DFT results

According to r2SCAN+U, the (101) facet of tetragonal ZrVO$_4$ (space group I4$_1$/a, no. 88) (ZrO-terminated, with O beneath, from the bulk band edges) has an electron affinity of 3.36 eV.

According to HSE06, the (100) surface of Th2O(PO4)2 (space group Cmce) (ending in 2 O over Th2O5P2, from the bulk band edges) has an electron affinity of 1.32 eV.

According to r2SCAN, the (100) surface of tetragonal SrHfO3 (space group I4/mcm) (ending in O over SrHfO, from the bulk band edges) has an electron affinity of 1.82 eV.

At the HSE06 level, the (11$\bar{2}$0) facet of trigonal BiGaTeO$_6$ (space group P312, no. 149) (terminated by half a layer of O, with half a layer of O and O beneath, from the bulk band edges) shows an electron affinity of 3.62 eV.